r²SCAN gives the (001) surface of tetragonal ZrTiAg intermetallic [P4/nmm] (slab thickness = 9.3 Å) a surface energy γ of 1.41 J/m2. PBEsol gives the (100) surface of tetragonal InBi intermetallic [I4/m] (slab thickness = 12.0 Å) a surface energy γ of 0.34 J/m2. PBEsol gives the (001) surface of orthorhombic La3PAs2 [Immm] (slab thickness = 19.3 Å) a surface energy γ of 1.19 J/m2. LDA predicts that the (010) surface of orthorhombic Zr4Co intermetallic [Ibam] (slab thickness = 6.3 Å) (remark: doubtful: it includes the strain energy of another functional's geometry) has a surface energy γ of 1.77 J/m2. HSE06 predicts that the (100) surface of monoclinic scandium sulfide (Sc5S2) [C2/c] (slab thickness = 14.5 Å) (remark: doubtful: it includes the strain energy of another functional's geometry) has a surface energy γ of 1.50 J/m2. r2SCAN+rVV10 predicts that the (10-10) surface of La3Rh2AgIn3 [P-62m] (13.1 Å film) has a surface energy γ of 1.23 J/m2. HSE06 predicts that the (001) surface of ZrTiSi [I4/mmm] (22.0 Å film) (remark: doubtful: it includes the strain energy of another functional's geometry) has a surface energy γ of 1.86 J/m2. PBEsol gives the (100) surface of tetragonal ordered Hf0.5Zr0.5SnS4 [I-4m2] (slab thickness = 12.5 Å) a surface energy γ of 0.34 J/m2. PBEsol gives the (10-10) surface of trigonal Zn6Se5Te [P31m] (slab thickness = 18.1 Å) a surface energy γ of 0.36 J/m2. PBEsol predicts that the (100) surface of SrCu2AsSb [P4/nmm] (4.4 Å film) has a surface energy γ of 0.71 J/m2. N12 gives the (100) surface of monoclinic Ag2Zn8Ga intermetallic [C2/m] (slab thickness = 6.7 Å) (remark: doubtful: it includes the strain energy of another functional's geometry) a surface energy γ of 1.08 J/m2. PBEsol+D3 predicts that the (010) surface of orthorhombic strontium magnesium oxide (SrMg2O3) [Immm] (slab thickness = 4.1 Å) (remark: doubtful: it includes the strain energy of another functional's geometry) has a surface energy γ of 1.32 J/m2. r²SCAN gives the (010) surface of rhombohedral ordered Mg0.2Hg0.8Te [R3m] (slab thickness = 9.2 Å) a surface energy γ of 0.18 J/m2. r2SCAN+SOC predicts that the (100) surface of monoclinic ordered InP0.4As0.6 [C2] (slab thickness = 9.5 Å) (remark: doubtful: it includes the strain energy of another functional's geometry) has a surface energy γ of 0.90 J/m2. HSE06 predicts that the (10-10) surface of hexagonal manganese zinc carbide (Mn2ZnC) [P63/mmc] (slab thickness = 7.3 Å) (remark: doubtful: it includes the strain energy of another functional's geometry) has a surface energy γ of 1.56 J/m2. HSE12s predicts that the (110) surface of zinc-blende InP [F-43m] (18.7 Å film) (remark: doubtful: it includes the strain energy of another functional's geometry) has a surface energy γ of 0.71 J/m2. As measured, it has a surface energy of 0.86 J/m² ((110) face, fracture surface energy).